Computed values

cubic calcium fluoride, nearest-neighbor v_{F}–H_{i} pair, q = 0, point group Td
functional: r2SCAN
remark: the H fills the vacancy
average distance between the defect H atom and 4 neighboring Ca atoms: 2.356 Å
net μ_spin: 0 μB